First-principles data

We ran DFT-PBEsol on the (010) surface of Ag3Cu4 (space group Cm) (5.5 Å film) and found that its vacuum work function is 4.45 eV.
When rhombohedral YTa₂Ni₉ (space group R-3m) is calculated with optB86b-vdW, the DOS within ~0.4 eV of E_F is 1.044 states/eV per atom.
We ran r²SCAN+D3(BJ)-ATM on orthorhombic InAlS₃ (space group Cmc2₁) and found that its average volume per atom is 22.3 Å³/atom.
When orthorhombic La₃Mn₂N₅(010) (space group Immm) (slab thickness = 3.7 Å) is calculated with hybrid DFT (HSE06) (remark: not the ground state), the magnetic moment is 0.80 μB per atom.
When the neutral V_Al defect in rhombohedral Zr₆AlO (space group R-3) (32-atom simulation cell, with respect to the elemental phases) is calculated with r²SCAN+D3(BJ)-ATM, the energy of formation is 4.08 eV.
When the (110) surface of HfZr4C5 (space group I4/mmm) (4.7 Å film) is calculated with DFT-PBEsol, the surface energy σ is 1.92 J/m2.
We ran r²SCAN0 on the Hg_Na defect in cubic NaAg₃HfS₄ (space group P-43m) (1-in-4 replacement) and found that its calculated highest occupied to lowest unoccupied eigenvalue gap is 1.827 eV, its M_tot per cell is 1 μB and its largest atomic spin magnetic moment is 0.410 μB.
When orthorhombic Ni₃B(100) (space group Cmcm) (slab thickness = 4.1 Å) is calculated with DFT (LDA) (remark: doubtful), the vacuum work function is 4.97 eV.